According to PBEsol, trigonal As1 Bi1 Mn1 V1 (P3m1, no. 156) has a net magnetic moment μ of 0.95 μB/atom.

At the optB88-vdW level, Fe2Pt3 (R-3m) (-1.5% biaxial strain in the (0001) plane, other dimensions held) shows a net magnetic moment μ of 1.08 μB/atom.

According to PBE+U, SrCaNi2O4 (Pmmm) has a net magnetic moment μ of 0.00 μB/atom.

At the PBE level, orthorhombic Fe1 Ni2 Pt3 (Pmmm, no. 47) shows a net magnetic moment μ of 0.91 μB/atom.

At the PBEsol level, tetragonal Ba2 Fe1 Nb1 O6 (P4/mmm, no. 123) ((001) biaxial strain, ε = -2%) shows a net magnetic moment μ of 0.37 μB/atom.

At the PBEsol level, Cs2CoSe2 (Ibam) (+1.6% biaxial strain in the (100) plane, other dimensions held) (remark: not the ground state) shows a net magnetic moment μ of 0.60 μB/atom.

According to PBE+U, cubic Bi12 Eu1 Os4 (Im-3, no. 204) has a net magnetic moment μ of 0.40 μB/atom.

At the r2SCAN level, rhombohedral Mn2 Te3 (R-3c, no. 167) ((0001) biaxial strain, ε = -0.8%) shows a net magnetic moment μ of 0.00 μB/atom.

According to WC, Co3GaN (Pm-3m) has a net magnetic moment μ of 0.48 μB/atom.

At the PBEsol level, orthorhombic Co1 Mn1 Ni1 Pt1 (Pmmm, no. 47) shows a net magnetic moment μ of 1.37 μB/atom.

At the HSE06 level, MnPSe3 (C2/m) (on the lattice of MnPS3) shows a net magnetic moment μ of 0.00 μB/atom.

According to r2SCAN, V6Mo2FeO18 (C2) has a net magnetic moment μ of 0.44 μB/atom.